ωB97M-V/SMD//B3LYP-D4 run on cleavage of the germanium–hydrogen bond by aqueous F⁻ in germanium modeled as a Ge(GeH3)F2–H cluster, explicit solvation by 3 further H2O, 1 mol dm⁻³ etchant, by an associative mechanism (remark: this method missed its lab check; no saddle was found, so a constrained structure stands in for it; in ωB97M-V/SMD it lies below a neighboring minimum, so is no barrier from that side) finished: Gibbs free energy of the first transition state (Ge-F bond formation) relative to the separated reactants at 25 °C = 32.8 kJ/mol
LC-ωPBE-D3(BJ)/SMD//B3LYP-D4 run on reaction in water in which peracetic acid oxidizes the Si–Si bond of SiH2(OH)–SiH3 (a molecular model of silicon), 3 additional explicit water molecules, 1 M etchant, stepwise oxidation (remark: this method missed its lab check; in ωB97M-V/SMD it lies below a neighboring minimum, so is no barrier from that side) finished: Gibbs energy change at 25 °C on going from the separated reactants to transition state 1 (Si-O formation accompanied by 2 H transfers) = 64.6 kJ/mol
ωB97M-V/C-PCM//B3LYP-D4 run on oxidative reaction between the HO2⁻ ion and the Ge–H bond of GeH(SiH3)(OH)–H (model cluster for SiGe) in aqueous medium, 3 additional explicit water molecules, 1 M etchant, stepwise oxidation (remark: this method missed its lab check; no saddle was found, so a constrained structure stands in for it) finished: Gibbs free energy of the first transition state (Ge-O bond formation) relative to the separated reactants at 25 °C = 15.8 kJ/mol
LC-ωPBE-D3(BJ)/SMD//B3LYP-D4 run on aqueous cleavage of the Si-O bond of Si(C2H5)(OH)2-OSiH3 (a cluster model of a low-k film or a silane's monolayer) by HF, explicit solvation by 3 further H2O, 1 mol dm⁻³ etchant, by an associative mechanism (remark: this method missed its lab check; in ωB97M-V/SMD it lies below a neighboring minimum, so is no barrier from that side) finished: ΔG at 25 °C from the separated reactants to the first transition state (Si–F bond formation with hydrogen transfer) = 68.0 kJ/mol, G(TS2) − G(separated reactants) for H transfer at 25 °C = 52.3 kJ/mol, ΔG(separated reactants → Si-O cleavage TS3) at 25 °C = 52.3 kJ/mol
LC-ωPBE-D3(BJ)/SMD//B3LYP-D4 run on the aqueous cleavage of the Si-N bond of SiH(OH)2-NHSiH3 (a cluster model of silicon nitride) by acid hydrolysis with H3O⁺, 3 further explicit waters, etchant at 1 mol/L, associative path (remark: this method missed its lab check; the vibrations don't confirm a saddle) finished: Gibbs free energy of the first transition state (Si-O bond formation) relative to the separated reactants at 25 °C = 43.1 kJ/mol
ωB97M-V/SMD//B3LYP-D4 run on reaction of the OH⁻ anion with Ge(SiH3)2(OH)–SiH3 (model compound for SiGe) that cleaves the Ge–Si linkage in water, 1 M etchant, +3 explicit H2O, direct reaction, no adduct formed (remark: this method missed its lab check; no saddle was found, so a constrained structure stands in for it) finished: Gibbs free energy of the first transition state (Ge–O formation, Ge–Si cleavage and H transfer) relative to the separated reactants at 25 °C = 87.3 kJ/mol
ωB97M-V/C-PCM//B3LYP-D4 run on the aqueous cleavage of the Ge-Si bond of GeHF2-SiH3 (a cluster model of SiGe) by OH⁻, 3 further explicit waters, etchant at 1 mol/L, associative path (remark: this method missed its lab check; no saddle was found, so a constrained structure stands in for it; in ωB97M-V/SMD it lies below a neighboring minimum, so is no barrier from that side) finished: Gibbs free energy of the first transition state (Ge-O bond formation) relative to the separated reactants at 25 °C = 34.4 kJ/mol
ωB97M-V/C-PCM//B3LYP-D4 run on the aqueous cleavage of the Si-O bond of Si(NH2)2(OH)-OSiH3 (a cluster model of silicon oxynitride) by water (helped by H3PO4), 3 further explicit waters, etchant at 1 mol/L, associative path (remark: this method missed its lab check; the vibrations don't confirm a saddle) finished: ΔG at 25 °C from the separated reactants to the first transition state (Si–O bond formation with hydrogen transfer) = 22.9 kJ/mol
LC-ωPBE-D3(BJ)/SMD//B3LYP-D4 run on Ge–Si bond cleavage by aqueous OH⁻ in Ge(OSiH3)3-SiH3 (a cluster model of SiGe beneath its native oxide), explicit solvation by 3 further H2O, 1 mol dm⁻³ etchant, by an associative mechanism (remark: this method missed its lab check; in ωB97M-V/SMD it lies below a neighboring minimum, so is no barrier from that side) finished: ΔG at 25 °C from the separated reactants to the first transition state (Ge–O bond formation with hydrogen transfer) = 40.8 kJ/mol
DLPNO-CCSD(T)/CBS//B3LYP-D4 plus ωB97M-V/SMD solvation run on Si–Sn bond cleavage in SiH2(OH)-SnH3 (a cluster model of SiGeSn) by HF in aqueous solution, explicit solvation by 3 further H2O, 1 mol dm⁻³ etchant, by an associative mechanism (remark: this method missed its lab check; in ωB97M-V/SMD it lies below a neighboring minimum, so is no barrier from that side) finished: Gibbs energy change at 25 °C on going from the separated reactants to transition state 1 (Si-F formation accompanied by 2 H transfers) = 69.1 kJ/mol, Gibbs free energy of TS2 (2 H transfers) relative to the separated reactants at 25 °C = 66.8 kJ/mol
ωB97M-V/C-PCM//B3LYP-D4 run on hydrolytic cleavage of Si–H by liquid water in the Si(GeH3)2F–H cluster representing SiGe, 3 additional explicit water molecules, pure water, associative mechanism (remark: this method missed its lab check; in ωB97M-V/SMD it lies below a neighboring minimum, so is no barrier from that side) finished: Gibbs energy change at 25 °C on going from the separated reactants to transition state 1 (Si-O formation accompanied by 2 H transfers) = 69.3 kJ/mol
ωB97M-V/C-PCM//B3LYP-D4 run on aqueous cleavage of the Si-Ge bond of Si(OSiH3)2(GeH3)-GeH3 (a cluster model of SiGe under its native oxide) by F⁻, explicit solvation by 3 further H2O, 1 mol dm⁻³ etchant, by an associative mechanism (remark: this method missed its lab check; in ωB97M-V/SMD it lies below a neighboring minimum, so is no barrier from that side) finished: Gibbs free energy of the first transition state (Si-F bond formation) relative to the separated reactants at 25 °C = 28.2 kJ/mol, ΔG(isolated reactants → TS3) at 25 °C with the Si-O bond forming in TS3 = 24.1 kJ/mol, G_rel of the 4th TS (H transfer, 25 °C, zero at separated reactants) = 23.5 kJ/mol